HfRh3 on GaN(000-1)
functional: DFT (r2SCAN)
specific interfacial energy: 0.64 J m-2

interface of InGaAs (In content 6.25%) with Hg0.4375Zn0.5625S0.875Se0.0625Te0.0625, (110) orientation, at the in-plane lattice constant of Ge
functional: HSE06 + spin-orbit coupling
valence band offset E_v(In0.0625Ga0.9375As) − E_v(Hg0.4375Zn0.5625S0.875Se0.0625Te0.0625): 0.888 eV
computed E_g(In0.0625Ga0.9375As): 1.204 eV
computed E_g(Hg0.4375Zn0.5625S0.875Se0.0625Te0.0625): 1.440 eV